Computed values

- Al2O3/GaN(0001) stack, Ga atom (bonded to 4 N at 1.95 to 1.97 Å; 3.7 Å from the defect's centre; 1.6 Å into the GaN from the interface at the N face (000-1) of GaN) at interstitial H (charge +1; 2.3 Å into the GaN from the interface at the N face (000-1) of GaN) in a stack: r2SCAN ΔSCF on HSE06 geometries (remark: atoms' shifts narrowly missed their lab check; one small model of the interface; the glass has partly ordered) core-level Ga 2p binding-energy shift (relative to the mean line inside the GaN without the defect) 0.59 eV
- CH3CH(a) → CH3C(a) + H(a) on the Ni(111) facet: RPBE//rev-vdW-DF2 activation barrier from the adsorbed reactant 0.18 eV
- NH2/NH-terminated β-Si3N4(0001) (6.0 NH2 nm⁻², 6.0 NH nm⁻²), band of the symmetric N-H stretch of weakly hydrogen-bonded NH2 bonded to Si (3 modes per cell) at the reacting site after the step N-H* + SiMe3(NMe2) → N-SiMe2(NMe2)* + CH4, lateral cell size 1.5 nm²: r2SCAN+rVV10 (remark: such values missed their lab check in r2SCAN+rVV10; the product may have lower forms; rough for a hydrogen-bonded group) anharmonic wavenumber (Morse estimate) 3326 cm-1
- (20-25) twin boundary of TaN with the WC structure: PBEsol + Landauer transport (remark: the same calculation in r2SCAN missed its lab check on pure metals' clean boundaries; sensitive to the cell, as the crystal has few channels) specific resistance 85.7 fΩ m², mean electron reflection probability 74.9 %, Landauer conductance per area 0.008737 ×10¹⁵ S/m²